Calculated properties

1. CaRb2Cl2I2 (I4/mmm, #139), external pressure of 3 GPa: r²SCAN minimum optical phonon frequency ω_min at the Γ point (imaginary modes negative) 37.92 cm^-1, average electronic part of the relative permittivity 3.020, polarization-averaged long-wavelength refractive index 1.738, linear birefringence (e-ray index minus o-ray index) 0.046